Q: What does AM05 give for orthorhombic GaAl2Sb3 (Imm2, no. 44) (under uniaxial strain of -2% in the [010] direction)?
A: The calculated Eg (direct) is 0.711 eV.

Q: What does B3PW91 give for CsGeI2Br (P4/mmm)?
A: The calculated Eg (direct) is 1.510 eV.

Q: What does PW91 give for rhombohedral ordered Ga0.5Al0.5As0.5Sb0.5 (R3m, no. 160) (P = 2 GPa)?
A: The calculated Eg (direct) is 0.387 eV.

In the lab, GaAs (F-43m) shows a band gap of 1.4 eV (300 K).
Task: estimate the GW (G0W0@PBE) result for GaAs (gallium monoarsenide).
Answer: calculated Eg (direct) 1.356 eV